According to PBE0-D3(BJ)//ωB97X-D3(BJ), the dissociation of gaseous HfCl3(OCH2CF3) into HfCl3 and OCH2CF3 (remark: not checked against measurements) has an energy required to break the bond at T = 0 K of 5.20 eV.
According to CCSD(T)//ωB97X-D3(BJ), the dissociation of gaseous CoCl2(NH3) into CoCl2 and NH3 (remark: not checked against measurements) has an energy required to break the bond at T = 0 K of 1.13 eV.
According to CCSD(T)//ωB97X-D3(BJ), the gas-phase dissociation InMe(SMe) → InMe + SMe (remark: not checked against measurements) has an energy required to break the bond at T = 0 K of 1.52 eV.
At the ωB97M-V//ωB97X-D3(BJ) level, bond scission in a free In(OSiH3) molecule yielding In and SiH3O (remark: not checked against measurements) shows an energy required to break the bond at T = 0 K of 4.38 eV.
At the PBE0-D3(BJ)//ωB97X-D3(BJ) level, the gas-phase dissociation GaF3(thf) → GaF2(thf) + F (thf: tetrahydrofuran) (remark: not checked against measurements) shows an energy required to break the bond at T = 0 K of 5.43 eV.
At the PBE0-D3(BJ)//ωB97X-D3(BJ) level, the gas-phase dissociation AlMe2(OSiH3) → AlMe2 + SiH3O (remark: not checked against measurements) shows an energy required to break the bond at T = 0 K of 5.63 eV.
At the CCSD(T)//ωB97X-D3(BJ) level, the gas-phase dissociation AlH(iPr) → Al(iPr) + H (remark: not checked against measurements) shows an energy required to break the bond at T = 0 K of 1.97 eV.
At the PBE0-D3(BJ)//ωB97X-D3(BJ) level, the reaction LuO(g) → Lu(g) + O(g) (remark: not checked against measurements; includes a large, rough spin-orbit shift; an atom's spin-orbit lowering may be too small) shows an energy required to break the bond at T = 0 K of 6.71 eV.
According to ωB97M-V//ωB97X-D3(BJ), the gas-phase dissociation AlMe3(C2H4) → AlMe3 + C2H4 (remark: not checked against measurements) has an energy required to break the bond at T = 0 K of 0.31 eV.
At the r²SCAN-D4//ωB97X-D3(BJ) level, the gas-phase dissociation MoCl3(OEt) → MoCl3 + OEt (remark: not checked against measurements; a structure keeps a stray imaginary mode) shows an energy required to break the bond at T = 0 K of 3.35 eV.
According to ωB97M-V//ωB97X-D3(BJ), the gas-phase dissociation C3H8 → iPr + H (parent molecule: propane) (remark: not checked against measurements) has an energy required to break the bond at T = 0 K of 4.13 eV.
At the r²SCAN-D4//ωB97X-D3(BJ) level, the SiHBr + Cl channel of gas-phase SiHClBr dissociation (remark: not checked against measurements) shows an energy required to break the bond at T = 0 K of 3.65 eV.
According to r²SCAN-D4//ωB97X-D3(BJ), the gas-phase dissociation Bi(vinyl) → Bi + C2H3 (remark: not checked against measurements) has an energy required to break the bond at T = 0 K of 2.04 eV.
According to PBE0-D3(BJ)//ωB97X-D3(BJ), the gas-phase dissociation Pd(hfac)2 → Pd(hfac) + hfac (hfac: hexafluoroacetylacetonato) (remark: not checked against measurements) has an energy required to break the bond at T = 0 K of 3.50 eV.
At the r²SCAN-D4//ωB97X-D3(BJ) level, the gas-phase dissociation iPrNH2 → iPr + NH2 (parent molecule: isopropylamine) (remark: not checked against measurements) shows an energy required to break the bond at T = 0 K of 3.22 eV.
According to r²SCAN-D4//ωB97X-D3(BJ), the gas-phase dissociation MoCl3(NH2) → MoCl3 + NH2 (remark: not checked against measurements) has an energy required to break the bond at T = 0 K of 3.12 eV.
According to CCSD(T)//ωB97X-D3(BJ), the GaF + F channel of gas-phase GaF2 dissociation (remark: not checked against measurements) has an energy required to break the bond at T = 0 K of 2.89 eV.
At the CCSD(T)//ωB97X-D3(BJ) level, the gas-phase dissociation GeMe(NMe2) → Ge(NMe2) + CH3 (remark: not checked against measurements) shows an energy required to break the bond at T = 0 K of 2.72 eV.
According to CCSD(T)//ωB97X-D3(BJ), the CoHF + F channel of gas-phase CoHF2 dissociation (remark: not checked against measurements; spin-contaminated) has an energy required to break the bond at T = 0 K of 3.78 eV.
At the ωB97M-V//ωB97X-D3(BJ) level, the gas-phase dissociation SiH2MeCl → SiH2Me + Cl (remark: not checked against measurements) shows an energy required to break the bond at T = 0 K of 4.87 eV.
At the B2GP-PLYP-D3(BJ)//ωB97X-D3(BJ) level, the gas-phase dissociation FeI(CO)2 → Fe(CO)2 + I (remark: not checked against measurements; spin-contaminated) shows an energy required to break the bond at T = 0 K of 2.44 eV.
At the ωB97M-V//ωB97X-D3(BJ) level, the gas-phase dissociation Mo(EtCp)(CO)2(NO) → Mo(EtCp)(CO)(NO) + CO (remark: not checked against measurements) shows an energy required to break the bond at T = 0 K of 2.03 eV.
At the r²SCAN-D4//ωB97X-D3(BJ) level, the CH2Br + F channel of gas-phase CH2FBr dissociation (remark: not checked against measurements) shows an energy required to break the bond at T = 0 K of 4.53 eV.
At the PBE0-D3(BJ)//ωB97X-D3(BJ) level, the gas-phase dissociation BMe(NH3) → B(NH3) + CH3 (remark: not checked against measurements) shows an energy required to break the bond at T = 0 K of 3.67 eV.